Mg₆Ni₁₃Rh₃Si₇(202̄5) surface [R3m, No. 160], spin polarization neglected / r²SCAN / surface energy 1.88 J/m2
LuPd₂ [I4/mmm, No. 139] / r²SCAN / formation energy -0.82 eV/atom
SrRh₂Bi₂ [P4/nmm, No. 129] / r²SCAN+rVV10 / formation energy -0.47 eV/atom
CsRh3O6 [C2/m], (301) surface / r²SCAN / work function 4.12 eV